With PBE0-D3(BJ)//ωB97X-D3(BJ), we obtain for the gas-phase dissociative electron attachment e⁻ + GeMe3(OtBu) → GeMe2(OtBu)⁻ + CH3 (remark: not checked against measurements) a thermodynamic threshold energy at 0 K of 1.80 eV.
With HSE06-D3(BJ)//r²SCAN+rVV10, we obtain for the etch step (*O)3Si(CH3) + HF(g) + H2O(g) → (*O)3SiF + CH4(g) + H2O(g) (HF replacing CH3, with H2O as the proton's relay) on amorphous SiO2 with 4.1 Si-CH3 per nm² (initial first coordination shell of one Si: O at 1.62, 1.64, 1.67 Å and C at 1.85 Å, in-plane cell area 1.45 nm²) (remark: not checked against measurements; one patch of a glass that a learned potential made; one site of one small amorphous model) a pre-reaction coadsorption energy of both molecules, negative when bound of -0.95 eV.